{"compound": "TiLiSi2O6", "space_group": "C2/c", "system": "(001) surface, 9.9 Å film", "method": "DFT (PBEsol)", "net spin moment [μB per atom]": 0.0}
{"compound": "PbCs2F2Cl2", "space_group": "I4/mmm", "system": "(100) surface, 4.9 Å film", "method": "DFT-LDA", "ionization energy [eV]": 5.8}